With r2SCAN+rVV10 shifted to the HSE06 gap, we obtain for C14H9BrN2O2 (P21) a refractive index in the long-wavelength limit of 1.87, a high-frequency relative permittivity of 3.51, an index of refraction n for 589 nm light of 1.95, a long-wavelength birefringence of 0.101, an optical birefringence at 589 nm of 0.107 and a constringence of 15.